{"compound": "BaSn₅", "space_group": "P6/mmm, no. 191", "method": "PBEsol + SOC", "phonon energy ħω below which 50% of the resistivity ρ(77 K) arises [meV]": 5.7}
{"compound": "Er₄Ni₂InGe₄", "space_group": "C2/m, no. 12", "method": "DFT (r2SCAN)", "phonon energy ħω below which 50% of the resistivity ρ(77 K) arises [meV]": 12}
{"compound": "Er₆Cu₁₆Al₇", "space_group": "Fm3̄m, no. 225", "method": "DFT (r2SCAN)", "phonon energy ħω below which 50% of the resistivity ρ(77 K) arises [meV]": 11}
{"compound": "HoCuGe", "space_group": "P6₃mc, no. 186", "method": "DFT (r2SCAN)", "phonon energy ħω below which 50% of the resistivity ρ(77 K) arises [meV]": 14}